Simulation summary

With PET-OMat-S (machine-learned potential), we obtain for Ba2SeH2 in P-3m1 a bulk modulus of 31 GPa.
With PBEsol, we obtain for the magnesium beryllium tin phosphide MgBeSn2P4 in I-4 a bulk modulus of 69 GPa.
Calculations on Ba2MgAs2 in Cmc21 with PBEsol yield a bulk modulus of 38 GPa.
With PBEsol, we obtain for the vanadium boride VB in Pnma a bulk modulus of 289 GPa.
With MEAM (force field), we obtain for Mn3Fe4 in Fmm2 a bulk modulus of 158 GPa.
Calculations on intermetallic Mg2ZrRh in I4/mmm with PBEsol yield a bulk modulus of 79 GPa.
With PET-MAD-S 1.6 (machine-learned potential), we obtain for the lithium strontium bismuth antimonide Li4Sr4Bi3Sb in I4mm a bulk modulus of 30 GPa.
With EAM (force field), we obtain for intermetallic Fe5PtPdNi3 in Amm2 a bulk modulus of 149 GPa.
With EAM (force field), we obtain for intermetallic FePd6Cu2 in Fmmm a bulk modulus of 172 GPa.
With PET-OMAD-S (machine-learned potential), we obtain for the strontium lanthanum aluminum germanide Sr2LaAl2Ge4 in C2/m a bulk modulus of 56 GPa.
With PET-MAD-S 1.6 (machine-learned potential), we obtain for Y3ScC2Se2 in P3m1 a bulk modulus of 96 GPa.
Calculations on MoSiC2 in R3m with PBEsol yield a bulk modulus of 224 GPa.
With MEAM (force field), we obtain for FeCo3 in P-3m1 a bulk modulus of 195 GPa.
Calculations on AgIn2PTe2 in I-4m2 with r2SCAN yield a bulk modulus of 50 GPa.
With PET-OMat-S (machine-learned potential), we obtain for InGaB4As6 in Cm a bulk modulus of 92 GPa.
With PET-OMAD-S (machine-learned potential), we obtain for the strontium gold copper silicide SrAuCuSi2 in I-4m2 a bulk modulus of 91 GPa.
With EAM (force field), we obtain for intermetallic Fe3Pt2Pd in P4/mmm a bulk modulus of 197 GPa.
With PBEsol, we obtain for intermetallic Co2Ga2Sn in P-3m1 a bulk modulus of 145 GPa.
Calculations on Ag3Ga2AlSeS5 in P1 with PET-OMat-S+D3(BJ) (machine-learned potential) yield a bulk modulus of 66 GPa.
With PET-MAD-S 1.6 (machine-learned potential), we obtain for In4GeS3 in I4/mmm a bulk modulus of 61 GPa.
With r2SCAN, we obtain for intermetallic Ru2Sn3Pb in Fmm2 a bulk modulus of 123 GPa.
With PET-OMAD-S (machine-learned potential), we obtain for the scandium silver titanium selenide ScAgTiSe4 in Imma a bulk modulus of 67 GPa.
With r2SCAN, we obtain for CdInGaSiAs4 in I-4 a bulk modulus of 67 GPa.
With SevenNet-l3i5 (machine-learned potential), we obtain for Hf3Pt2PdZnIn2 in Amm2 a bulk modulus of 135 GPa.